Simulation summary

[r²SCAN] PtAu in R-3m: calculated bandgap = 0.00 eV; vs measured: Au0.5Pt0.5 (alloy): band gap = 0 eV (metallic, no gap)
[AM05] orthorhombic HfIr in No. 51 (remark: without LO-TO splitting): ω_max(Γ) = 165 cm⁻¹